Calculated properties

Fe25La2P12 (space group Pbam, no. 55) was studied in r2SCAN, where its magnetic moment equals 0.97 μB/atom.
Within r2SCAN, Sc4Zn11Zr9 (space group Cmmm, no. 65) is found to have a magnetic moment of 0.00 μB/atom.
Within r2SCAN, Cu3O4Sr (space group Pm-3n, no. 223) is found to have a magnetic moment of 0.00 μB/atom.
Co2La8Pt3 (space group C2/m, no. 12) was studied in r2SCAN, where its magnetic moment equals 0.00 μB/atom.
Within r²SCAN+U+rVV10, NaTl2TiBr6 (space group P-1) is found to have a magnetic moment of 0.10 μB/atom.
F8In2K (space group C2/m, no. 12) was studied in r2SCAN, where its magnetic moment equals 0.09 μB/atom.
Within r2SCAN, Cr3RhS6 (space group R-3) is found to have a magnetic moment of 0.30 μB/atom.
NiZn2Zr6 (space group P-62m, no. 189) was studied in r2SCAN, where its magnetic moment equals 0.14 μB/atom.
Within r²SCAN+U, O12Pu3TeTl2 (space group P-1, no. 2) is found to have a magnetic moment of 0.44 μB/atom.
Within r2SCAN, Sc9Se2 (space group Cmc2_1, no. 36) is found to have a magnetic moment of 0.01 μB/atom.
In5Ir2Ti4 (space group P2/m, no. 10) was studied in r2SCAN, where its magnetic moment equals 0.00 μB/atom.
Within r²SCAN+rVV10, CsPuSe3Tl (space group P2_1/m, no. 11) is found to have a magnetic moment of 0.00 μB/atom.
Sr6IrZn2 (space group P21/c) was studied in r2SCAN, where its magnetic moment equals 0.04 μB/atom.
TiV2 (space group I4/mmm, no. 139) was studied in r2SCAN, where its magnetic moment equals 0.00 μB/atom.
Within r²SCAN+U, CrTiSnO6 (space group P42nm) is found to have a magnetic moment of 0.22 μB/atom.
BiFe3Y3 (space group P6_3/m, no. 176) was studied in r2SCAN, where its magnetic moment equals 0.87 μB/atom.
Within r2SCAN, TlGd2Cu3S5 (space group Cmcm) is found to have a magnetic moment of 0.00 μB/atom.
Within r²SCAN+U, CuGe4O12Yb2 (space group P-1, no. 2) is found to have a magnetic moment of 0.00 μB/atom.
AlCr2Na3S6 (space group C2/m, no. 12) was studied in r2SCAN, where its magnetic moment equals 0.50 μB/atom.
Within r²SCAN+U+rVV10, Ca2Cl8MnSr (space group P2/m, no. 10) is found to have a magnetic moment of 0.42 μB/atom.
Ta2NiZn3 (space group P63/mmc) was studied in r2SCAN, where its magnetic moment equals 0.21 μB/atom.
Within r²SCAN+U, K2CrH2F8 (space group P21/c) is found to have a magnetic moment of 0.15 μB/atom.
AlMg4Y5 (space group P4/mmm, no. 123) was studied in r2SCAN, where its magnetic moment equals 0.09 μB/atom.
Within r2SCAN, Nb2TiZn6 (space group P6/mmm, no. 191) is found to have a magnetic moment of 0.01 μB/atom.
Within r2SCAN, Cu2La2O5 (space group C2/m, no. 12) is found to have a magnetic moment of 0.00 μB/atom.
Within r²SCAN+rVV10, CuI4Li2 (space group P-42m, no. 111) is found to have a magnetic moment of 0.00 μB/atom.
Within r2SCAN, BFe5Si2 (space group I4/mcm, no. 140) is found to have a magnetic moment of 0.00 μB/atom.
FeCoGa2 (space group I4/mmm) was studied in r2SCAN, where its magnetic moment equals 0.00 μB/atom.
Within r2SCAN, Ga2Mn3Zn (space group P4/mmm, no. 123) is found to have a magnetic moment of 0.58 μB/atom.
Within r2SCAN, Ra2InZrO6 (space group Fm-3m) is found to have a magnetic moment of 0.10 μB/atom.
Ag2BiMnS4 (space group Pmn2_1, no. 31) was studied in r2SCAN, where its magnetic moment equals 0.50 μB/atom.
F4NiZn (space group Cmmm, no. 65) was studied in r²SCAN+U, where its magnetic moment equals 0.00 μB/atom.